Calculated properties

At the DFT (LDA) level, a (0001)-cut slab of Rh<sub>2</sub>Ni<sub>3</sub> (film thickness ~10 Å, {111}-oriented with respect to the parent cubic axes, Pt in place of the outermost Ni) shows a DOS near E<sub>F</sub> (about ±0.2 eV) of 1.516 states/eV per atom.
At the hybrid DFT (HSE06) level, Ge<sub>Ga</sub> (site 3 of 4) in Ga<sub>4</sub>AlN<sub>2</sub>P<sub>3</sub> (R3m, No. 160) (1 of 12 replaced) shows a DOS near E<sub>F</sub> (about ±0.4 eV) of 0.066 states/eV per atom.
At the DFT-PBEsol level, Zr<sub>3</sub>Pd<sub>2</sub>In (P4/mmm, No. 123) shows a DOS near E<sub>F</sub> (about ±0.4 eV) of 0.912 states/eV per atom.
According to DFT (r2SCAN), the (100) surface of LaPdGe2Si (I4mm) (6.7 Å film) has an average nearest-neighbor distance of 2.603 angstrom, a film thickness t from the outermost nuclear positions of 4.739 angstrom and a shortest nearest-neighbor distance of 2.397 angstrom.
According to rVV10, In<sub>Pb</sub> in BaPb<sub>2</sub>C<sub>2</sub>O<sub>6</sub>F<sub>2</sub> (R-3m, No. 166) (1 of 8 replaced) has a cell spin magnetic moment of 1 μB.
According to vdW-DF2, neutral V<sub>O</sub> (site 4 of 5) in Sn<sub>3</sub>GeO<sub>5</sub> (P2<sub>1</sub>, No. 4) (36-atom cell, chemical potentials of the pure elements) (remark: doubtful: it includes the strain energy of another functional's geometry) has a formation energy of 3.1 eV.
At the HISS level, a 2D sheet of NbSn<sub>2</sub>S<sub>6</sub> (C2/m, No. 12) (1L nanosheet) shows a computed VBM–CBM gap of 0.0 eV.
According to SOGGA11, a neutral Ge vacancy in Zr3Ti3Ge2P (P-62m) (27-atom cell) has a DOS near E<sub>F</sub> (about ±0.4 eV) of 0.647 states/eV per atom.
At the DFT-PBEsol level, a (010) slab of W<sub>2</sub>MoVO<sub>8</sub> (Cmmm, No. 65) (10.2 Å thick layer) (remark: doubtful) shows a workfunction of 5.0 eV.
According to hybrid DFT (HSE06), neutral C<sub>i</sub> in Sc<sub>2</sub>SeS (R3m, No. 160) (supercell size: 52 atoms) (remark: doubtful: the average over energy may be far from the value at the Fermi level itself, and can even change the other way) has a DOS near E<sub>F</sub> (about ±0.4 eV) of 0.228 states/eV per atom.
At the DFT (r2SCAN) level, Sc<sub>4</sub>CNSe<sub>2</sub> (P2/m, No. 10) shows a unit cell dimension a of 6.003 angstrom, a cell parameter along the b axis of 3.470 angstrom and a lattice parameter c of 6.395 angstrom.
According to DFT (LDA), CsPbAs (R3m, No. 160) has a computed minimum direct band gap of 0.723 eV.
At the DFT-PBEsol level, neutral V<sub>P</sub> in BaPdP (P-6m2, No. 187) (supercell size: 24 atoms) (remark: doubtful) shows a DOS near E<sub>F</sub> (about ±0.4 eV) of 0.442 states/eV per atom.
At the DFT-PBEsol level, Si<sub>Al</sub> in B20 PdAl (1 of 16 replaced) shows a DOS near E<sub>F</sub> (about ±0.4 eV) of 0.210 states/eV per atom.
At the SevenNet-0 (machine-learned potential) level, MgSc3Fe2 (P4/mmm) shows a formation energy from the elements of -0.2 eV per atom.
According to hybrid DFT (HSE06), Sn<sub>Sb</sub> in VSbO<sub>5</sub> (C2/c, No. 15) (1 of 4 replaced) (remark: doubtful: it includes the strain energy of another functional's geometry) has an energy of substitution of 1.8 eV.
At the DFT-PBEsol level, a (001) slab of potassium hexafluoroarsenate (C2/m, No. 12) (12.6 Å thick layer) shows a computed minimum direct band gap of 5.487 eV.
According to r2SCAN+SOC, Zr substituting for Y (next to 3 Bi, 2 Ga and 10 Y) in Y10Ga3Bi3 (P-62m) (1 in 20) has a DOS near E<sub>F</sub> (about ±0.4 eV) of 0.632 states/eV per atom.
At the DFT (r2SCAN) level, In<sub>2</sub>AsSb (I-42d, No. 122) shows a compression modulus of 50 GPa.
According to hybrid DFT (HSE06), neutral V<sub>Ga</sub> (5-fold site) in SrRhGa<sub>6</sub> (P4/mmm, No. 123) (supercell size: 32 atoms) has a DOS near E<sub>F</sub> (about ±0.4 eV) of 0.327 states/eV per atom.
At the DFT (r2SCAN) level, a neutral Al interstitial in PuAl3 (Pm-3m) (32-atom cell, Pu-rich) (remark: doubtful: it includes the strain energy of another functional's geometry) shows a formation energy of 0.3 eV.
According to DFT (r2SCAN), Pb<sub>Bi</sub> (site 2 of 2) in La<sub>4</sub>Bi<sub>3</sub>Te (I4/mmm, No. 139) (with 16.7% lead) has a unit cell dimension a of 6.624 angstrom, a lattice parameter c of 13.23 angstrom, a doped-site bond distance d<sub>avg</sub>, averaged over the 6 nearest neighbours of 3.279 angstrom and a relative change in mean atomic volume of 0.130 %.
According to DFT (r2SCAN), neutral Al<sub>Ga</sub> in Pd<sub>4</sub>GaAl<sub>3</sub> (R3, No. 146) (32-atom cell, chemical potentials of the pure elements) has a formation energy of -0.6 eV.
At the DFT-PBEsol level, Mg<sub>4</sub>In<sub>2</sub>AsPN<sub>8</sub> (Pm, No. 6) shows a polycrystalline shear wave velocity of 3.988 km s⁻¹ and a Debye temperature derived from elastic moduli of 572.6 K.
At the r2SCAN+SOC level, neutral V<sub>Ti</sub> in TiMo<sub>7</sub> (P4/mmm, No. 123) (supercell size: 32 atoms) shows a DOS near E<sub>F</sub> (about ±0.4 eV) of 0.641 states/eV per atom.
According to DFT-PBEsol, a neutral Mo vacancy in TaMo2Si6 (C222) (36-atom cell, from the pure elements) has a formation energy of 3.3 eV.
At the PET-OMAD-S+D3(BJ) (machine-learned potential) level, Zn<sub>5</sub>In<sub>2</sub>Se<sub>8</sub> (I-4m2, No. 119) shows a V/N of 23 Å^3/atom.
At the DFT (r2SCAN) level, a (11-20) slab of Y<sub>3</sub>Sb<sub>2</sub>Se (P-3m1, No. 164) (4.2 Å thick layer) shows a workfunction of 3.3 eV.
At the vdW-DF2 level, neutral H<sub>i</sub> in melilite-type Ba<sub>2</sub>CoGe<sub>2</sub>O<sub>7</sub> (supercell size: 24 atoms) shows a cell spin magnetic moment of 5 μB and a maximum atom-resolved spin moment of 2.519 μB.
At the DFT-PBEsol level, a (10-10) slab of MgPt<sub>2</sub>Ga (P6<sub>3</sub>/mmc, No. 194) (11.0 Å thick layer) shows an E<sub>surf</sub> of 1.7 J/m^2.
At the DFT (r2SCAN) level, neutral Ru<sub>Ni</sub> (next to 11 Ni and 1 Ru) in RuNi<sub>8</sub> (I4/mmm, No. 139) (Ni-rich environment, 27 atoms per supercell) shows a formation energy of 0.2 eV.
At the r2SCAN+rVV10 level, P<sub>Al</sub> in strontium aluminum niobate (Fm-3m, No. 225) (1 of 4 replaced) shows a cell spin magnetic moment of 2 μB and a maximum atom-resolved spin moment of 0.375 μB.